Calculated properties

According to LAK, LaZrSi [P4/nmm] has a formation energy of -0.61 eV per atom.